ZrMnZn3Hg (R3m), +0.8% uniaxial strain along [0001] by PBEsol -> magnetic moment 0.2 μB/atom
weberite-type NbLa$_3$O$_7$ (Pnma, #62), (100) in-plane biaxial strain of +1.2% by optPBE-vdW (remark: doubtful) -> electron effective mass 1.56 m_e
Au$_2$HgMg$_3$ (P4/mmm, #123) by r2SCAN -> bulk modulus 76 GPa
MnAu$_4$Te$_4$ (I$\bar{4}$2m, #121) by HSE03 -> magnetic moment 0.5 μB/atom